First-principles data

Gd3BiSn4O14 (space group R-3m)
functional: DFT-r2SCAN
electron occupation of the 2p subshell per oxygen atom: 5.0
O 2p-band center vs. VBM (occupied states): -2.17 eV

ZrVGe (space group I4/mmm)
functional: DFT-r2SCAN
electron occupation of the 4d subshell per zirconium atom: 3.1
occupied Zr 4d band center relative to the Fermi level: -1.87 eV
electron occupation of the 3d subshell per vanadium atom: 3.9
occupied V 3d band center relative to the Fermi level: -1.50 eV
electron occupation of the 4s subshell per germanium atom: 1.3
occupied Ge 4s band center relative to the Fermi level: -9.07 eV

Sr2Pd2ZnGa intermetallic (space group Ibam)
functional: DFT-r2SCAN
electron occupation of the 4p subshell per gallium atom: 2.4
occupied Ga 4p band center relative to the Fermi level: -2.88 eV

Al2MgTeO6 (space group C2/c)
functional: DFT-r2SCAN
electron occupation of the 2p subshell per oxygen atom: 5.2
O 2p-band center vs. VBM (occupied states): -3.08 eV

Ni5CuGa3 intermetallic (space group P63/mcm)
functional: DFT-r2SCAN
electron occupation of the 3d subshell per nickel atom: 8.9
occupied Ni 3d band center relative to the Fermi level: -1.93 eV
electron occupation of the 3d subshell per copper atom: 9.7
occupied Cu 3d band center relative to the Fermi level: -3.24 eV
electron occupation of the 4s subshell per gallium atom: 1.3
occupied Ga 4s band center relative to the Fermi level: -7.45 eV

MgIrPdIn intermetallic (space group F-43m)
functional: DFT-r2SCAN
electron occupation of the 5d subshell per iridium atom: 8.4
occupied Ir 5d band center relative to the Fermi level: -2.38 eV
electron occupation of the 4d subshell per palladium atom: 9.4
occupied Pd 4d band center relative to the Fermi level: -3.40 eV
electron occupation of the 5s subshell per indium atom: 1.2
occupied In 5s band center relative to the Fermi level: -6.74 eV

yttrium zinc aluminum germanide (Y3ZnAl3Ge2) (space group P-62m)
functional: DFT-r2SCAN
electron occupation of the 4s subshell per germanium atom: 1.3
occupied Ge 4s band center relative to the Fermi level: -9.03 eV
electron occupation of the 4p subshell per germanium atom: 3.0
occupied Ge 4p band center relative to the Fermi level: -2.97 eV

manganese iron nitride (MnFeN2) (space group I-42d)
functional: DFT-r2SCAN
electron occupation of the 3d subshell per manganese atom: 5.2
occupied Mn 3d band center relative to the Fermi level: -3.48 eV
electron occupation of the 3d subshell per iron atom: 6.1
occupied Fe 3d band center relative to the Fermi level: -3.74 eV
electron occupation of the 2p subshell per nitrogen atom: 4.3
occupied N 2p band center relative to the Fermi level: -4.72 eV

thallium copper osmium chloride (TlCuOsCl6) (space group C2)
functional: r2SCAN+rVV10
electron occupation of the 6s subshell per thallium atom: 2.0
Tl 6s-band center vs. VBM (occupied states): -4.34 eV
electron occupation of the 6p subshell per thallium atom: 0.7
electron occupation of the 3d subshell per copper atom: 9.6
Cu 3d-band center vs. VBM (occupied states): -1.95 eV
electron occupation of the 5d subshell per osmium atom: 6.3

Tl4CaCd3F12 (space group Im-3m)
functional: DFT-r2SCAN
electron occupation of the 2p subshell per fluorine atom: 5.7
F 2p-band center vs. VBM (occupied states): -2.11 eV

Ta3V2Ru intermetallic (space group P4/mmm)
functional: DFT-r2SCAN
electron occupation of the 5d subshell per tantalum atom: 4.0
occupied Ta 5d band center relative to the Fermi level: -2.23 eV
electron occupation of the 3d subshell per vanadium atom: 4.0
occupied V 3d band center relative to the Fermi level: -1.32 eV
electron occupation of the 4d subshell per ruthenium atom: 7.3
occupied Ru 4d band center relative to the Fermi level: -3.23 eV

thallium lead chloride (TlPb5Cl11) (space group C2/m)
functional: r2SCAN+rVV10
electron occupation of the 3p subshell per chlorine atom: 5.5
Cl 3p-band center vs. VBM (occupied states): -1.76 eV

Gd2In intermetallic (space group P63/mmc)
functional: DFT-r2SCAN
electron occupation of the 5d subshell per gadolinium atom: 2.1
occupied Gd 5d band center relative to the Fermi level: -1.23 eV
electron occupation of the 4f subshell per gadolinium atom: 7.0
occupied Gd 4f band center relative to the Fermi level: -5.42 eV
electron occupation of the 5s subshell per indium atom: 1.2
occupied In 5s band center relative to the Fermi level: -5.33 eV

cesium zinc tin bromide (CsZnSnBr5) (space group C2/c)
functional: r2SCAN+rVV10
electron occupation of the 5p subshell per cesium atom: 6.0
Cs 5p-band center vs. VBM (occupied states): -7.66 eV
electron occupation of the 3d subshell per zinc atom: 10
Zn 3d-band center vs. VBM (occupied states): -6.61 eV
electron occupation of the 5s subshell per tin atom: 2.0
Sn 5s-band center vs. VBM (occupied states): -5.20 eV

C6H12O4S (space group P21)
functional: r2SCAN+rVV10
electron occupation of the 3p subshell per sulfur atom: 4.0
S 3p-band center vs. VBM (occupied states): -2.24 eV

V3Cr2Ni (space group P4/mmm)
functional: DFT-r2SCAN
electron occupation of the 3d subshell per vanadium atom: 3.9
occupied V 3d band center relative to the Fermi level: -1.84 eV
electron occupation of the 3d subshell per chromium atom: 5.2
occupied Cr 3d band center relative to the Fermi level: -1.81 eV
electron occupation of the 3d subshell per nickel atom: 8.7
occupied Ni 3d band center relative to the Fermi level: -2.70 eV

K2GaB5O10·4H2O (space group C2221)
functional: DFT-r2SCAN
electron occupation of the 3p subshell per potassium atom: 6.0
K 3p-band center vs. VBM (occupied states): -10.41 eV
electron occupation of the 4s subshell per gallium atom: 0.5
Ga 4s-band center vs. VBM (occupied states): -5.96 eV
electron occupation of the 4p subshell per gallium atom: 0.8
Ga 4p-band center vs. VBM (occupied states): -3.48 eV

silver bismuth palladium fluoride (AgBiPdF6) (space group P42nm)
functional: DFT-r2SCAN
electron occupation of the 4d subshell per silver atom: 9.9
Ag 4d-band center vs. VBM (occupied states): -0.92 eV
electron occupation of the 6s subshell per bismuth atom: 1.9
Bi 6s-band center vs. VBM (occupied states): -8.69 eV
electron occupation of the 6p subshell per bismuth atom: 0.9
Bi 6p-band center vs. VBM (occupied states): -5.51 eV

epsilon-triiron carbide
functional: DFT-r2SCAN
electron occupation of the 3d subshell per iron atom: 6.6
occupied Fe 3d band center relative to the Fermi level: -2.75 eV
electron occupation of the 2p subshell per carbon atom: 3.5
occupied C 2p band center relative to the Fermi level: -5.61 eV

potassium calcium thorium fluoride (K2CaThF8) (space group I-4m2)
functional: DFT-r2SCAN
electron occupation of the 2p subshell per fluorine atom: 5.6
F 2p-band center vs. VBM (occupied states): -1.07 eV

HfZrTiNi2Pd2As4 (space group Pm)
functional: DFT-r2SCAN
electron occupation of the 4p subshell per arsenic atom: 3.8
occupied As 4p band center relative to the Fermi level: -4.32 eV

HfIrCuIn intermetallic (space group F-43m)
functional: DFT-r2SCAN
electron occupation of the 5s subshell per indium atom: 1.1
occupied In 5s band center relative to the Fermi level: -6.91 eV
electron occupation of the 5p subshell per indium atom: 2.5
occupied In 5p band center relative to the Fermi level: -3.61 eV

Ga2Ir2CoTi2Mg (space group P-4m2)
functional: DFT-r2SCAN
electron occupation of the 3d subshell per titanium atom: 3.0
occupied Ti 3d band center relative to the Fermi level: -2.24 eV
electron occupation of the 3d subshell per cobalt atom: 7.8
occupied Co 3d band center relative to the Fermi level: -2.28 eV
electron occupation of the 5d subshell per iridium atom: 8.1
occupied Ir 5d band center relative to the Fermi level: -3.20 eV

C6H4BO2Br (space group C2/c)
functional: r2SCAN+rVV10
electron occupation of the 2p subshell per carbon atom: 2.8
C 2p-band center vs. VBM (occupied states): -4.90 eV
electron occupation of the 1s subshell per hydrogen atom: 0.7
H 1s-band center vs. VBM (occupied states): -5.85 eV
electron occupation of the 2p subshell per boron atom: 1.2
B 2p-band center vs. VBM (occupied states): -5.69 eV

LiRaB3S6 (space group Cc)
functional: DFT-r2SCAN
electron occupation of the 2p subshell per boron atom: 2.3
electron occupation of the 3p subshell per sulfur atom: 4.6
S 3p-band center vs. VBM (occupied states): -2.21 eV

SrGe2S5 (space group Fd-3m)
functional: r2SCAN+rVV10
electron occupation of the 4s subshell per germanium atom: 1.2
Ge 4s-band center vs. VBM (occupied states): -10.05 eV
electron occupation of the 4p subshell per germanium atom: 2.2
electron occupation of the 3p subshell per sulfur atom: 4.7
S 3p-band center vs. VBM (occupied states): -2.02 eV

C11H15N3O4S (space group P-1)
functional: r2SCAN+rVV10
electron occupation of the 2p subshell per nitrogen atom: 3.0
N 2p-band center vs. VBM (occupied states): -4.83 eV
electron occupation of the 3p subshell per sulfur atom: 1.6
S 3p-band center vs. VBM (occupied states): -6.84 eV

Zr2TiSnO8 (space group P2)
functional: DFT-r2SCAN
electron occupation of the 5p subshell per tin atom: 0.8
Sn 5p-band center vs. VBM (occupied states): -3.79 eV
electron occupation of the 2p subshell per oxygen atom: 4.9
O 2p-band center vs. VBM (occupied states): -2.04 eV

La3CoSn7 intermetallic (space group Amm2)
functional: DFT-r2SCAN
electron occupation of the 5s subshell per tin atom: 1.4
occupied Sn 5s band center relative to the Fermi level: -7.17 eV
electron occupation of the 5p subshell per tin atom: 2.5
occupied Sn 5p band center relative to the Fermi level: -2.47 eV

tetraboron carbide (space group P1)
functional: DFT-r2SCAN
electron occupation of the 2p subshell per boron atom: 2.3
occupied B 2p band center relative to the Fermi level: -5.49 eV
electron occupation of the 2p subshell per carbon atom: 3.0
occupied C 2p band center relative to the Fermi level: -4.88 eV

barium gold germanide (Ba2Au5Ge2) (space group P4/mmm)
functional: DFT-r2SCAN
electron occupation of the 5p subshell per barium atom: 6.0
occupied Ba 5p band center relative to the Fermi level: -14.45 eV
electron occupation of the 5d subshell per gold atom: 9.7
occupied Au 5d band center relative to the Fermi level: -4.81 eV
electron occupation of the 4s subshell per germanium atom: 1.6
occupied Ge 4s band center relative to the Fermi level: -9.41 eV

lanthanum nickel silicide (LaNiSi3) (space group I4mm)
functional: DFT-r2SCAN
electron occupation of the 3p subshell per silicon atom: 2.7
occupied Si 3p band center relative to the Fermi level: -3.96 eV